Simulation summary

Crystal; Symmetry; Case; Method; Remark; Result
clean (111) surface of iridium; -; etch step HF(g) → F (on 1 Ir) + H (on 1 Ir) (HF breaking its H-F bond), 1.02 nm² slab cell; RPBE//r2SCAN+rVV10; not checked against measurements; "activation energy from the adsorbed state 0.70 eV; apparent activation barrier relative to the separated reactants 0.81 eV; E_b,rev 0.54 eV; largest cumulative energy rise between any state and a later one on the reaction pathway 0.81 eV"
reaction Ru(chd)(CO)3* → Ru(chd)(CO)2* + CO* on Ru(10-15); -; chd: 1,3-cyclohexadiene; rev-vdW-DF2; this method puts whole depositions too far uphill; reaction energy for separately adsorbed reactants and products -1.72 eV
the reaction Mo(C6H6)2(g) + 4 Si2Cl6(g) → MoSi2(s) + 2 C6H6(g) + 6 SiCl4(g); -; -; ωB97M(2) with measured sublimation enthalpies and rev-vdW-DF2's formation energy of the solid; the same calculation in ωB97M-V missed its lab check; enthalpy change of the reaction at 298 K -3.61 eV
Ge0.875Sn0.125(001)-(2×1) with H background coverage around the reaction site, fully strained to Ge (−1.9%); -; reaction Cl* + H* → HCl(g) (recombinative desorption) at the two atoms of one dimer (Ge-Cl and Ge-H), in-plane supercell area 2.56 nm²; RPBE//r2SCAN+rVV10; "not checked against measurements; one random arrangement of the alloy"; "reaction energy to the separated products 1.26 eV; reaction energy, final state = products on the surface before desorption 1.40 eV; desorption energy of the volatile product -0.14 eV"
clean molybdenum (110) surface; -; "reaction MoCp2H2 → C10H11Mo* + H* (by C-H scission; MoCp2H2 = bis(cyclopentadienyl)dihydridomolybdenum) at a full inhibitor layer of acetylacetone (enol) (bound by Hacac → C5H7O2* + ½ H2; 3.3 per nm²), less one molecule per cell,, supercell area 1.54 nm², p_gas = 10 Pa"; transition-state theory on r2SCAN+rVV10; "not checked against measurements; assumes that the H is carried off; the top may be a constrained point on the way into the layer; with estimated vibrations"; "log10 of the site-normalized net reaction rate in s⁻¹ at 150 °C, with competing channels neglected -11.3; log10 of the site-normalized net reaction rate in s⁻¹ at 250 °C, with competing channels neglected -9.4; log10 of the site-normalized net reaction rate in s⁻¹ at 350 °C, with competing channels neglected -8.0"
amorphous-phase InGaZnO4; -; "O atom (bonded to 1 In, 2 Ga and 1 Zn; 2.77 Å from the defect) at an O vacancy holding one H (charge -1; as H on metal; the missing O was bonded to 1 In, 1 Ga and 1 Zn; nearest metals Zn at 2.0 Å, In at 2.1 Å, Ga at 2.2 Å, Ga at 2.6 Å and Ga at 2.9 Å)"; HSE06 on r2SCAN geometries; "such values missed their lab check; a learned potential made the glass; it may ionize in a larger cell; metals trap two of the electrons, and in HSE06 such forms are almost never as stable as charge +1"; ¹⁷O quadrupolar coupling constant C_Q -3.19 MHz
SiO2 on the polar faces of 4H-SiC; -; "added C atom (bonded to 2 C at 1.38 to 1.45 Å and 1 Si at 1.86 Å; 2.4 Å into the 4H-SiC from the interface at the C face (000-1) of 4H-SiC) at interstitial C (charge 0; 2.4 Å into the 4H-SiC from the interface at the C face (000-1) of 4H-SiC) in a stack"; HSE06 ΔSCF; "atoms' shifts narrowly missed their lab check; one small model of the interface"; C 1s CLS vs. the mean BE inside defect-free 4H-SiC 1.17 eV
α-aluminium oxide; -; C–Si complex (CO–SiAl), charge -1, C1 symmetry, local vibrational mode: the 2nd highest of 2; DFT (r2SCAN); its lab check passed, but had no case like this; "harmonic vibrational frequency shift on substituting ³⁰Si for the defect's ²⁸Si -0.8 cm-1; change in harmonic wavenumber when the defect's carbon-12 atom is replaced by carbon-13 -27.5 cm-1"
the reaction Sc(MeCp)3(g) + 3 Al(CH3)3(g) → Al3Sc(s) + 3 cyclo[C(CH2)CHCHCHCH](g) + 9/2 C2H4(g) + 6 H2(g); -; -; optB88-vdW//rev-vdW-DF2; this method missed its lab check, putting depositions too far uphill; "reaction energy (electronic) 10.32 eV; ΔG_rxn (200 °C, each gas at 1 bar) 3.94 eV; ΔG_rxn (300 °C, each gas at 1 bar) 2.86 eV; ΔG_rxn (400 °C, each gas at 1 bar) 1.78 eV"
ZrO2:Fe (Pca2₁, 6.25% cation-site substitution, 1.56% of O sites vacant for charge balance); -; fully relaxed, one Zr30Fe2O63 SQS, uniform switching through the tetragonal P4_2/nmc structure; DFT (r2SCAN); not checked against measurements; "switching barrier E_b 32.2 meV per formula unit; energy difference between the reversed and initial states at fixed dopant positions 23.1 meV per formula unit; half of the polarisation reversal 2P_s along the c-axis 44.9 μC/cm²"
the gas-phase dissociation ZnS → Zn + S; -; -; CCSD(T)//ωB97X-D3(BJ); not checked against measurements; bond dissociation energy at 0 K 1.41 eV
Al(CH3CH(CH2)CH3)2Cl adsorbed on Al-terminated γ-TiAl(110); -; -; rev-vdW-DF2; some starts fell apart, so it may be short-lived; "ΔZPVE on adsorption -0.01 eV; net charge of the adsorbed species by Bader analysis -0.98 e; work function change upon adsorption at one adsorbate per 1.83 nm² -0.01 eV; maximum harmonic vibrational wavenumber of the adsorbate 3023 cm-1"
amorphous In-Ga-Zn oxide (In:Ga:Zn = 2:1:1); -; "In atom (bonded to 5 O; to 6 O without the defect; 2.70 Å from the defect) at an O vacancy (charge +2; the missing O was bonded to 2 In and 1 Ga; nearest metals In at 2.3 Å, Ga at 2.4 Å, In at 2.4 Å, In at 2.7 Å and Ga at 3.5 Å)"; DFT (r2SCAN); "such values missed their lab check, which had only other elements; a learned potential made the glass; includes a lasting rearrangement of the glass"; "C_Q (e²qQ/h) of ¹¹⁵In 195 MHz; EFG tensor asymmetry 0.77"
gas-phase insertion Pt(CH3)2(cod) + SiF2 → Pt(SiF2CH3)(CH3)(cod); -; cod: 1,5-cyclooctadiene; ωB97X-D3(BJ); -; "Δ‡S at 298 K and 1 bar (singlet PES, referenced to separated reactants) -183.0 J/(mol K); ΔE_ZPE (singlet TS minus separated reactants) 7.1 kJ mol⁻¹"
Ag3Sn; Pmmn; shear displacement by [001] across the (010) plane, slip between neighbouring atomic layers 2.40 Å apart, cell setting with b < c < a; DFT (r2SCAN); not checked against measurements; "unstable stacking energy, atoms relaxed only perpendicular to the fault plane 508 mJ/m²; fractional slip displacement at the energy maximum, relaxed only along the plane normal 0.34; theoretical shear strength from the maximum slope of the γ-surface slip path, with relaxation only perpendicular to the slip plane 4.82 GPa"
monoclinic hafnium dioxide; -; Co-for-Hf substitution (CoHf), overall spin moment 5 μB when the defect charge is 0, 4 μB when it is -1; DFT (r2SCAN); "the same atoms are lower as another defect; the spin is unsure; this method missed its lab check"; "(−/0) thermodynamic transition level above the valence band edge 0.57 eV; (−/0) thermodynamic transition level below the conduction band edge 4.02 eV"